film of AuBr(001) on GaAs(100), coincidence cell 2 by r2SCAN+rVV10 -> interfacial work of separation 0.320 J m-2, shortest interatomic distance across the interface 3.19 angstrom, interface dipole Δ -0.545 eV
Y3Ti on amorphous Al2O3 by DFT (r2SCAN) (remark: a learned potential made the glass; this method failed a lab check: effective work function on HfO₂) -> EWF 3.40 eV
Zn2GeS4 (space group No. 82) by an optimally tuned hybrid with spin-orbit coupling -> calculated band-gap energy 3.55 eV
ThSe2(001)/hexagonal BN(0001) by r2SCAN+rVV10 with HSE06 band edges -> VBM of ThSe2 relative to BN 2.51 eV, CBM of ThSe2 relative to BN -1.95 eV
film of PdCoO2(0001) on Cs2PtCl6(110), coincidence cell 2 by r2SCAN+rVV10 -> shortest interatomic distance across the interface 2.29 angstrom, interface dipole Δ -0.463 eV
CsH(110)/monoclinic Ga2O3(100) by r2SCAN+rVV10 with HSE06 band edges -> VBM of CsH relative to Ga2O3 2.26 eV, CBM of CsH relative to Ga2O3 1.31 eV
film of Sc2S3(001) on Dy2O3(110) by r2SCAN+rVV10 -> interfacial work of separation 1.28 J m-2, shortest interatomic distance across the interface 1.98 angstrom, interface dipole Δ 1.77 eV
RbSmS2(10-14)/CdCN2(01-12) by r2SCAN+rVV10 with HSE06 band edges (remark: 4f levels left out) -> VBM of RbSmS2 relative to CdCN2 0.301 eV, CBM of RbSmS2 relative to CdCN2 -0.207 eV
ZrS3 monolayer in contact with Ni(111) by r2SCAN+rVV10 with HSE06 band edges (remark: the sheet didn't stay whole; this method failed a lab check: a barrier's change between two contacts, against spectra) -> Schottky barrier Φn 0.223 eV, Schottky barrier Φp 1.80 eV
CaCd(CO3)2 (space group No. 148) by G0W0 with spin-orbit coupling -> calculated band-gap energy 6.70 eV
I-42m Cu2CdSiTe4(103) on P63mc GaN(10-10) by r2SCAN+rVV10 -> interfacial work of separation 1.15 J m-2, shortest interatomic distance across the interface 1.74 angstrom, interface dipole Δ -0.0461 eV
film of MnO2(100) on tetragonal BaTiO3(100) by r2SCAN+rVV10 -> interfacial work of separation 1.34 J m-2, shortest interatomic distance across the interface 1.89 angstrom, interface dipole Δ 1.37 eV
NiRh on amorphous HfO2 by DFT (r2SCAN) (remark: a learned potential made the glass; this method failed a lab check: effective work function on HfO₂) -> EWF 4.57 eV
Pm-3m CsHgF3(100) on Fm-3m Mg2Sn(110), fit 2 by r2SCAN+rVV10 -> interfacial work of separation 2.85 J m-2, shortest interatomic distance across the interface 1.86 angstrom, interface dipole Δ 1.03 eV
interface between Ir(111) and zircon-structured YVO4(110) by r2SCAN+rVV10 -> interfacial distance 1.81 angstrom
Fm-3m YB12(111) on Pm-3m ScRh3(111) by r2SCAN+rVV10 -> interfacial work of separation 5.31 J m-2, shortest interatomic distance across the interface 2.08 angstrom, interfacial contact potential 1.48 eV